DFT-HSE06 gives an Au_Cu center in stannite Cu₂CdGeTe₄ (1 in every 8 substituted) a calculated HOMO-LUMO energy gap ΔE_HL of 0.576 eV. DFT-r2SCAN predicts that a Te_As center (next to 4 In) in rhombohedral ordered In₀.₆Ga₀.₄As₀.₄Sb₀.₆ (R3m) (1 in every 8 substituted) has a calculated HOMO-LUMO energy gap ΔE_HL of 0.000 eV. DFT-HSE06 predicts that a Feᵢ⁰ center in monoclinic Na₄FeO₃ (Cc) (simulation box of 48 atoms) has a calculated HOMO-LUMO energy gap ΔE_HL of 0.547 eV, a total spin magnetic moment of the cell of 26 μB and a largest local spin magnetic moment μ_spin of 3.552 μB. DD-RSH-CAM predicts that a Ge_P center in triclinic LiHAlPO₅ (P1̄) (1 in every 4 substituted) has a calculated HOMO-LUMO energy gap ΔE_HL of 5.951 eV, a total spin magnetic moment of the cell of 1 μB and a largest local spin magnetic moment μ_spin of 0.842 μB. r2SCAN+D3(BJ) gives a Mg_W center in 2H-tungsten diselenide (1 in every 8 substituted) (remark: doubtful: the moment doesn't fit the electron count, so bands are partly filled on this k-mesh) a calculated HOMO-LUMO energy gap ΔE_HL of 0.000 eV. PBEsol+D3 predicts that rhombohedral RbCl₃ (R3̄m) has a calculated HOMO-LUMO energy gap ΔE_HL of 2.454 eV. DFT-PBEsol gives a Si_N center (site 2 of 4) in triclinic In₃N₂P (P1) (1 in every 16 substituted) a calculated HOMO-LUMO energy gap ΔE_HL of 0.000 eV. DFT-HSE06 predicts that a S_P center (next to 3 Ga and 1 In) in trigonal ordered In₀.₅Ga₀.₅P₀.₃₇₅As₀.₆₂₅ (P3m1) (1 in every 9 substituted) has a calculated HOMO-LUMO energy gap ΔE_HL of 0.000 eV. DFT-HSE06 predicts that a V_Ru⁰ center in filled skutterudite CeRu₄P₁₂ (simulation box of 34 atoms) has a calculated HOMO-LUMO energy gap ΔE_HL of 0.000 eV. DFT-HSE06 predicts that a V_Al⁰ center in orthorhombic ordered In₁.₅Al₀.₅NP (Amm2) (simulation box of 32 atoms) has a calculated HOMO-LUMO energy gap ΔE_HL of 0.000 eV. r2SCANh predicts that a Fᵢ⁰ center in rhombohedral B₂PSb (R3m) (simulation box of 32 atoms) has a calculated HOMO-LUMO energy gap ΔE_HL of 0.000 eV. DFT-HSE06 gives a Pb_Sn center in orthorhombic CBTSe (Ama2) (1 in every 4 substituted) a calculated HOMO-LUMO energy gap ΔE_HL of 1.229 eV. DSH predicts that a V_I⁰ center (4-fold site) in monoclinic O₂I (P2₁/c) (simulation box of 24 atoms) has a calculated HOMO-LUMO energy gap ΔE_HL of 2.782 eV, a total spin magnetic moment of the cell of 1 μB and a largest local spin magnetic moment μ_spin of 0.374 μB. r2SCANh gives a Cd_Al center (site 2 of 2) in rhombohedral ordered Sc₀.₄Ga₀.₂Al₀.₄N (R3m) (1 in every 8 substituted) a calculated HOMO-LUMO energy gap ΔE_HL of 0.000 eV, a total spin magnetic moment of the cell of 1 μB and a largest local spin magnetic moment μ_spin of 0.104 μB. r2SCAN+SOC gives Hg substituting for Al in RuAl2 (I4/mmm) (5.56% Hg) a calculated HOMO-LUMO energy gap ΔE_HL of 0.000 eV. DFT-PBEsol predicts that a V_In⁰ center in rhombohedral CsK₂InCl₆ (R3) (simulation box of 40 atoms) has a calculated HOMO-LUMO energy gap ΔE_HL of 0.874 eV.